Computed values

baddeleyite-type HfO2, substitutional Al impurity at the Hf site complexed with a substitutional Lu impurity at the Hf site, charge -1, spin 1/2, about C1 symmetry, nucleus: O with 3 Hf at 2.04 to 2.13 Å, 4.92 Å from the atom with the most spin by r²SCAN on HSE06 geometries (remark: this charge is never the stable one; the sign means little, as η is near 1) → C_Q(¹⁷O) -0.48 MHz
α-Al2O3 (R-3c), substitutional Tc impurity at the Al site, charge +2, spin 1, about C1 symmetry, nucleus: O with 3 Al at 1.91 to 2.07 Å and 1 Tc at 1.99 Å, 1.99 Å from the atom with the most spin by r²SCAN on HSE06 geometries → C_Q(¹⁷O) 3.12 MHz, Voronoi spin population of the atom 0.041 electrons